Simulation summary

RuCr2V3 in P4/mmm, #123
functional: PBEsol
cell volume per atom: 12.3 Å³/atom

Al5PtNiCo2Ru in Amm2, #38
functional: r2SCAN
density of states within about 0.4 eV of the Fermi energy: 0.414 states/eV per atom
alloy formation enthalpy from the Amm2 parent compounds RuCo2Ni2Al5 and RuCo2Pt2Al5: 16.75 meV/atom

ordered Hf2.5Ti0.5Rh2(110) slab in P4/mmm, #123, 9.2 Å film
functional: r²SCAN+SOC
workfunction: 4.01 eV

InScMgS4 in Imma, #74, tellurium incorporated on the sulfur sublattice (next to 1 In, 1 Mg and 2 Sc), 1 in 16
functional: PBEsol
substitution energy E_sub: 1.43 eV

NiCu2O3(010) slab in Pmmn, #59, 18.7 Å film
functional: r2SCAN
remark: not the ground state
magnetic moment per atom: 0.47 μB per atom

AlNa3As2 in Ibam, #72, phosphorus incorporated on the arsenic sublattice, 1 in 16
functional: PBEsol
substitution energy E_sub: -0.02 eV

PdNi5 in P-6m2, (11-20) surface, 7.6 Å film
functional: PBEsol
workfunction: 4.68 eV

Cu2SiSe4 in I-42m, Br substituting for Se, 1 in 20
functional: r2SCAN
density of states within about 0.4 eV of the Fermi energy: 0.672 states/eV per atom

La2RuZn3 in R-3m, neutral Zn-on-La antisite, 24-atom cell, from the pure elements
functional: r²SCAN-L
remark: doubtful: it includes the strain energy of another functional's geometry
defect formation enthalpy ΔH_f: 0.46 eV

Bi4Sc5Te in I4/m, #87, neutral scandium vacancy defect (next to 5 Bi and 1 Te), 30-atom cell, from the pure elements
functional: SevenNet-l3i5 (machine-learned potential)
defect formation enthalpy ΔH_f: 1.74 eV

Pd3Co5 in Amm2, #38
functional: r²SCAN-L
remark: doubtful: it includes the strain energy of another functional's geometry
ΔH_mix from the P63/mmc end members Co and Pd: 61.66 meV/atom

NiCoFe3, film, in (11-20) orientation,, about 7 Å thick
functional: PBEsol
remark: not the ground state
lattice parameter a: 4.255 Å
lattice parameter b: 10.27 Å
⟨d_NN⟩: 2.378 Å
thickness between the outermost atoms: 6.377 Å

Re2NiO8 in P-3m1, #164, neutral oxygen vacancy defect (1-fold site), 33-atom cell
functional: DD-r²SCANH
theoretical width of the largest electronic gap close to E_F: 4.399 eV
theoretical gap between the highest occupied and lowest unoccupied levels: 4.399 eV
net spin magnetization integrated over the cell: 6 μ_B
maximum atom-resolved spin moment: 1.789 μ_B

In4GeS3 in Pmmn, #59
functional: PBEsol
lowest optical phonon frequency at Γ (imaginary shown as negative): 16.97 cm^-1

RbK2Bi in Fm-3m, neutral Rb vacancy, 32-atom cell
functional: PBEsol
theoretical width of the largest electronic gap close to E_F: 0.361 eV
theoretical gap between the highest occupied and lowest unoccupied levels: 0.000 eV

Ag4Zr, film, in (001) orientation,, about 14 Å thick ({110} on the underlying cubic axes), with Cd for the outermost Ag
functional: HSE06
workfunction: 3.90 eV